First-principles data

1. CsInCl3 (Fm-3m): DFT (PBE) mean electron mass 0.35 electron masses
2. bismuth triselenide (Bi₂Se₃), ultrathin sheet, bilayer, 180° twist, Se on top of Se: hybrid DFT (HSE06) computed band gap 1.19 eV